Calculated properties

Mg4IrPd3 (P4/mmm), 193Ir Mössbauer spectrum
functional: DFT-r2SCAN
quadrupole splitting (Ir): -0.12 mm/s

Ag2BeSiSe4 (I-4)
functional: DFT-r2SCAN
rms displacement along one axis at 0 K (Ag): 0.054 Å
rms displacement along one axis at 0 K (Be): 0.072 Å
rms displacement along one axis at 0 K (Si): 0.048 Å
rms displacement along one axis at 0 K (Se): 0.044 Å

BaSr2O3 (Immm), Cl on O's site, site 4j at 0.5 0 0.18, in the growth that favours it most
functional: r2SCAN with HSE06 band edges
remark: further charges may be stable
formation energy with Fermi level at valence band top (charge +1): -1.88 eV

melt-quenched amorphous hafnium-oxygen (33.3 at.% Hf and 66.7 at.% O), Pd-on-Hf substitution
functional: DFT-HSE06
remark: this method failed its lab check; a learned potential made the glass
standard deviation over sites of the transition level above valence band (-1/-2): 0.36 eV
standard deviation over sites of the transition level above valence band (-2/-3): 0.42 eV
standard deviation over sites of the transition level above valence band (-3/-4): 0.47 eV